La2ZnTi3O10 (I-4m2, No. 119) (at 12 gigapascals) was studied in DFT-PBE, where its theoretical min. direct gap equals 2.210 eV.
Within PET-OMat-S (machine-learned potential), Li2VTe2 (P-4m2, No. 115) is found to have a bulk modulus B of 24 GPa.
Within DFT-PBE, TaNbO5 (P2_1/m, No. 11) (under biaxial strain of +1.6% in the (001) plane) is found to have a conduction-band effective mass of 0.72 m0.
Within PET-OMat-S (machine-learned potential), InGa2Sb2As (Imm2, No. 44) is found to have a cell volume per atom of 29.8 Å3/atom.